Computed values

DD-PBE0 run on F on O's site in amorphous In-Zn oxide (In:Zn = 1:5) (remark: a learned potential made the glass; not checked against measurements; some of its traps are shallow in r2SCAN, and may ionise in a larger cell) finished: transition energy E(+1/-1), standard deviation over sites = 0.26 eV
rev-vdW-DF2//r²SCAN+rVV10 run on OH-terminated amorphous SiO2 (4.1 OH nm⁻²), reaction OH* + benzotriazole → C6H4N3* + H2O, cell footprint 1.45 nm² (remark: r2SCAN+rVV10 missed its lab check on barriers; one patch of a glass that a learned potential made; the slab has a lower form) finished: activation energy Ea referenced to the adsorbed state = 1.30 eV, ETS − E(separated reactants) = -0.09 eV